| Compound | Symmetry | Functional | Remark | Volume per atom [Å3/atom] |
|---|---|---|---|---|
| ZnInGaTe2Se2 | C2, no. 5 | N12 | - | 28.8 |
| MgCd3S2TeSe | Cm, no. 8 | r2SCAN+D4 | - | 27.5 |
| CaLiYIn | F-43m | HSE12s+SOC | - | 27.3 |
| Ag3Bi | Pmmn, no. 59 | PBEsol | - | 19.8 |
| Ir2CuGa | Fm-3m, no. 225 | r²SCAN | - | 13.3 |
| MgLaPt2Al2 | P-3m1 | rev-vdW-DF2 | - | 19.9 |
| Nb2W3Mo4 | P-3m1, no. 164 | PBEsol | - | 15.9 |
| ordered Cu3Sn0.5Ge0.5 | P-6m2, no. 187 | LDA | - | 12.7 |
| Ti6VMoC4 | R3m, no. 160 | SevenNet-l3i5 (machine-learned potential) | - | 12.8 |
| MgLu2HfO6 | R3, no. 146 | MACE-MPA-0 (machine-learned potential) | - | 12.6 |
| Hf2ZrGa3Al6 | Fmmm, no. 69 | HISS | - | 17.1 |
| CaRhF6 | R-3 | HSE06 | doubtful: it relaxed to a cell whose proportions differ from the given one's by over 8% | 16.3 |